DFT results

| Crystal | Symmetry | Functional | Remark | Result |
|---|---|---|---|---|
| NbTa2LaN6 | P21/c | HSE06 | - | computed band gap 2.31 eV |
| Sc2Si | Pmma | r2SCAN | the magnetic order is undecided | net magnetic moment 0.04 μB/atom |